DFT results

(101) surface of α-cristobalite SiO2 with a single-silanol density of 4.9 nm⁻², V atom (in C3H8O3V; bonded to 3 O, and to O of the surface) of the adsorbed product of the step O-VO(OiPr)2* + H2O → O-VO(OH)(OiPr)* + iPrOH (earlier: VO(OiPr)3 binds at O-H and loses OiPr as iPrOH), coverage 0.61 per nm² by PBEsol ΔSCF on r²SCAN+rVV10 geometries (remark: not checked against measurements; the product may have lower forms; less sure, as electrons probably drifted into a level that the hole pulls down; less sure for a transition metal in a compound) => core-level V 2p3/2 binding-energy shift (relative to V bonded to 4 O in gaseous VO(OiPr)3) 0.78 eV